HISS run on Mo2SSe2Te (space group Cm), 2D form, 1-layer finished: average electron effective mass = 0.56 m_0
DFT-HSE06 run on KRb5Br6 (space group Cm) finished: isotropic shear modulus μ (Hill approximation) = 6.27 GPa, VRH Young's modulus = 16.12 GPa, mixing enthalpy with respect to R3m RbBr and R3m KBr = 0.757 meV per atom, Voigt-Reuss-Hill Poisson ratio ν_VRH = 0.286, polycrystalline P-wave velocity = 2.577 km s⁻¹, S-wave velocity of the polycrystalline material = 1.410 km s⁻¹